transition-state theory on r2SCAN+rVV10 (no better than guessing on published processes) gives the initial uptake of bis(ethylcyclopentadienyl)ruthenium after the inhibitor chlorotrimethylsilane (100 Pa; a layer with a one-molecule gap in each cell wherever it stays) on bare TiN(100) versus amorphous Si3N4 with 4.3 NH2 and 4.3 NH per nm² (precursor at 10 Pa) (remark: this method missed its lab check on sticking probabilities; first steps on ideal surfaces, not a film's selectivity; one patch of a glass that a learned potential made; the limits are for a further step that takes 1 s or no time; the slab has a lower form; this approach missed its lab check on selectivity) a lower bound of log10 of the TiN(100)-to-Si$_{3}$N$_{4}$ uptake-rate ratio at 250 °C of 13.5, a lower bound of log10 of the TiN(100)-to-Si$_{3}$N$_{4}$ uptake-rate ratio at 350 °C of 11.4, an upper limit of lg(R_TiN(100)/R_Si$_{3}$N$_{4}$) at T = 250 °C of 17.7 and an upper limit of lg(R_TiN(100)/R_Si$_{3}$N$_{4}$) at T = 350 °C of 15.0.